Calculated properties

ScI3 adsorbed on the (111) face of Al3Sc terminated by both aluminum and scandium and already bearing 10.3 scandium adatoms per square nanometer, surface cell area 1.16 nm²; RPBE//rev-vdW-DF2 (remark: the same calculation in rev-vdW-DF2 missed its lab check on clean surfaces; an adsorbed state may be short-lived; it may split as it lands); E_ads (negative if bound): -3.40 eV; change in adsorption energy relative to the clean surface (positive = weaker binding): -1.19 eV
CH3OH adsorbed on the (0001) surface of ruthenium precovered with 1.3 dmbd per nm², 1.59 nm² cell, dmbd: 2,3-dimethylbutadiene; optB88-vdW//rev-vdW-DF2 (remark: the same calculation in rev-vdW-DF2 missed its lab check on clean surfaces); E_ads (negative if bound): -0.68 eV